DFT results

Q: What does r²SCAN ΔSCF give for an In atom (neighbours O at 2.00, 2.01, 2.20, 2.21 and 2.39 Å; nearest metal Zn at 3.08 Å; 3.88 Å from the defect) at an O vacancy (charge +2; the missing O was bonded to 2 Ga and 1 Zn; nearest metals Ga at 1.9 Å, Ga at 2.0 Å, Zn at 2.7 Å, Zn at 2.8 Å and Zn at 3.2 Å) in melt-quenched amorphous InGaZnO<sub>4</sub> (quench rate 3 K/ps) (remark: not checked against measurements; a learned potential made the glass; without the cell's charged background, about 0.2 eV higher per unit of positive charge)?
A: The core-electron binding energy shift ΔCEBE of In 3d from the In mean in the defect-free film is 0.25 eV.

Q: What does r²SCAN ΔSCF give for an In atom (neighbours O at 2.05, 2.06, 2.13 and 2.14 Å; H at 1.92 Å; nearest metal Zn at 3.06 Å; 1.92 Å from the defect) at an O vacancy holding two H (charge +2; as one H on metal and a hydroxyl; the missing O was bonded to 3 In; nearest metals In at 2.1 Å, In at 2.1 Å, In at 2.3 Å, In at 3.4 Å and In at 3.6 Å) in amorphous In-Zn oxide (In:Zn = 5:1) (remark: not checked against measurements; a learned potential made the glass; includes a lasting rearrangement of the glass; without the cell's charged background, about 0.2 eV higher per unit of positive charge)?
A: The core-electron binding energy shift ΔCEBE of In 3d from the In mean in the defect-free film is 0.13 eV.

Q: What does PBEsol ΔSCF on r²SCAN geometries give for Mg on In's site in bixbyite In2O3 (Ia-3) (charge -1, on the In site with 6 O at 2.18 Å, atom: In with 6 O at 2.14 to 2.23 Å, 3.3 Å from the defect) (remark: such values missed their lab check, which had only other elements)?
A: The In 3d binding energy shift with respect to the corresponding site in the pristine bulk is -0.40 eV and the In 3d core-level shift with respect to the site-averaged pristine bulk value is -0.39 eV.

Q: What does r²SCAN ΔSCF give for the nearest metal to an H on metal at an O vacancy holding two H (charge 0) in non-crystalline In–Ga–Zn oxide with [In]:[Ga]:[Zn] = 1:1:2 (remark: not checked against measurements; a learned potential made the glass; some sites include a lasting rearrangement of the glass)?
A: The average In 3d chemical shift at 5 indium sites from the mean indium binding energy in the defect-free film is 0.27 eV, the ΔE<sub>B</sub>(In 3d) relative to the In average in the defect-free film (minimum of 5 In sites) is 0.12 eV, the ΔBE(In 3d) relative to the In mean in the defect-free film (max of 5 In sites) is 0.59 eV, the intersite spread in the chemical shift of the In 3d photoelectron binding energy (1σ, restricted to the 5 sites where that atom is In) is 0.19 eV, the average Zn 2p chemical shift at 4 zinc sites from the mean zinc binding energy in the defect-free film is 0.02 eV and the ΔE<sub>B</sub>(Zn 2p) relative to the Zn average in the defect-free film (minimum of 4 Zn sites) is -0.56 eV.

Q: What does r²SCAN ΔSCF give for an In atom (with a share of the trapped electrons; neighbours O at 2.07, 2.21, 2.24 and 2.33 Å; nearest metal In at 2.84 Å; 2.47 Å from the defect) at interstitial H (charge -1; as a hydroxyl; nearest metals In at 2.4 Å, In at 2.5 Å, In at 2.8 Å, In at 2.9 Å and In at 2.9 Å) in amorphous In-Ga-Zn oxide (In:Ga:Zn = 4:1:1) (remark: not checked against measurements; a learned potential made the glass; it may ionize in a larger cell; metals trap two of the electrons, and in HSE06 such forms are almost never as stable as charge +1; includes a lasting rearrangement of the glass; without the cell's charged background, about 0.2 eV higher per unit of positive charge)?
A: The core-electron binding energy shift ΔCEBE of In 3d from the In mean in the defect-free film is -0.39 eV.

Q: What does HSE06 ΔSCF on r²SCAN geometries give for an In atom (with a share of the trapped electrons; neighbours O at 2.18, 2.26, 2.35 and 2.46 Å; nearest metal Zn at 2.60 Å; 4.01 Å from the defect) at interstitial H (charge -1; as a hydroxyl; nearest metals In at 2.5 Å, Zn at 2.5 Å, In at 2.6 Å, In at 2.6 Å and Zn at 2.7 Å) in non-crystalline In–Ga–Zn oxide with [In]:[Ga]:[Zn] = 2:1:1 (remark: not checked against measurements; a learned potential made the glass; metals trap two of the electrons, and in HSE06 such forms are almost never as stable as charge +1; without the cell's charged background, about 0.2 eV higher per unit of positive charge)?
A: The core-electron binding energy shift ΔCEBE of In 3d from the In mean in the defect-free film is -0.33 eV.

Task: estimate the HSE06 ΔSCF on r²SCAN geometries result for an In atom (neighbours O at 2.12, 2.12, 2.14, 2.14 and 2.16 Å; nearest metal Zn at 3.07 Å; 2.2 Å from the defect) at an O vacancy (charge +2; the missing O was bonded to 2 In and 1 Ga; nearest metals In at 2.2 Å, Ga at 2.3 Å, In at 2.6 Å, In at 3.0 Å and Ga at 3.4 Å) in non-crystalline In–Ga–Zn oxide with [In]:[Ga]:[Zn] = 3:2:1 (remark: not checked against measurements; a learned potential made the glass; without the cell's charged background, about 0.2 eV higher per unit of positive charge).
Answer: core-electron binding energy shift ΔCEBE of In 3d from the In mean in the defect-free film 0.32 eV

Q: What does LAK ΔSCF on r²SCAN geometries give for an In atom (neighbours O at 2.05, 2.09, 2.10 and 2.16 Å; nearest metal Ga at 3.17 Å; 2.1 Å from the defect) at an O vacancy (charge +2; the missing O was bonded to 2 In, 1 Ga and 1 Zn; nearest metals In at 2.1 Å, Ga at 2.2 Å, Zn at 2.5 Å, Zn at 3.6 Å and In at 3.6 Å) in non-crystalline In–Ga–Zn oxide with [In]:[Ga]:[Zn] = 1:3:2 (remark: not checked against measurements; a learned potential made the glass; without the cell's charged background, about 0.2 eV higher per unit of positive charge)?
A: The core-electron binding energy shift ΔCEBE of In 3d from the In mean in the defect-free film is 0.33 eV.